formula  symmetry  system  functional  remark  result
Ni<sub>3</sub>AgCo<sub>2</sub>Sn<sub>2</sub>  #6  -  PBEsol+DMFT  -  largest local d moment surviving at long times in the paramagnet 0.632 Bohr magnetons; largest instantaneous d-shell moment m<sub>inst</sub> 1.511 Bohr magnetons; QP mass enhancement 1.896
Ti<sub>2</sub>NbMn<sub>3</sub>  #123  -  PBEsol+DMFT  -  largest local d moment surviving at long times in the paramagnet 1.166 Bohr magnetons; largest instantaneous d-shell moment m<sub>inst</sub> 2.319 Bohr magnetons
Cs2NbBr2I4  I4/mmm  -  PBEsol+DMFT  -  largest local d moment surviving at long times in the paramagnet 0.982 Bohr magnetons; largest instantaneous d-shell moment m<sub>inst</sub> 1.719 Bohr magnetons
Fe<sub>5</sub>Al<sub>8</sub>  #217  Pd atom occupying a Fe lattice site (12-fold site), 1 in 10  PBEsol+DMFT  -  largest local d moment surviving at long times in the paramagnet 1.456 Bohr magnetons; largest instantaneous d-shell moment m<sub>inst</sub> 2.119 Bohr magnetons
NbIr  #123  Ag atom occupying a Nb lattice site, 1 in 16  PBEsol+DMFT  -  largest local d moment surviving at long times in the paramagnet 0.263 Bohr magnetons; largest instantaneous d-shell moment m<sub>inst</sub> 1.718 Bohr magnetons
FePt2  I4/mmm  -  PBEsol+DMFT  -  largest local d moment surviving at long times in the paramagnet 2.594 Bohr magnetons; largest instantaneous d-shell moment m<sub>inst</sub> 2.824 Bohr magnetons
Sc<sub>3</sub>MnAl<sub>3</sub>Si<sub>2</sub>  #189  (10-10) surface plane, 17.1 Å film  PBEsol+DMFT  not the ground state  largest local d moment surviving at long times in the paramagnet 2.257 Bohr magnetons; largest instantaneous d-shell moment m<sub>inst</sub> 2.745 Bohr magnetons
NaBTiO<sub>4</sub>  #82  (100) surface plane, 4.9 Å film  PBEsol+DMFT  -  largest local d moment surviving at long times in the paramagnet 0.000 Bohr magnetons; largest instantaneous d-shell moment m<sub>inst</sub> 1.208 Bohr magnetons